{"compound": "interstitial oxygen near the interface between amorphous Al₂O₃ and the underlying amorphous InGaZnO₄", "system": "1.5 Å from interface 1 in a-InGaZnO₄, bonded to 1 O for q = +2 and to 1 Al + 1 Ga for q = -2, EF at the VBM of a-InGaZnO₄, relative to O₂ molecules", "method": "HISS", "remark": "one site in one model; includes a wider rearrangement of the stack; not converged with the cell's size; its depth differs with its charge; not checked against measurements", "E_f (q = -1) [eV]": 4.48}
{"compound": "gaseous CH3CH2C(O)CHCHCCH", "system": "partial pressure 10 Pa in 100 Pa of N₂", "method": "unimolecular rate theory on r²SCAN-D4//PBE0-D3(BJ)", "remark": "the same calculation in ωB97M-V missed its lab check on main-group rates; faster routes may be missing", "log10 of an upper bound on the summed rates of all one-step unimolecular decomposition channels in s⁻¹ at 100 °C": -17.9, "log10 of an upper bound on the summed rates of all one-step unimolecular decomposition channels in s⁻¹ at 200 °C": -9.7, "log10 of an upper bound on the summed rates of all one-step unimolecular decomposition channels in s⁻¹ at 300 °C": -4.4, "log10 of an upper bound on the summed rates of all one-step unimolecular decomposition channels in s⁻¹ at 400 °C": -0.7, "lower bound on the temperature at which the total one-step unimolecular decomposition rate reaches 0.01 s⁻¹ [°C]": 360}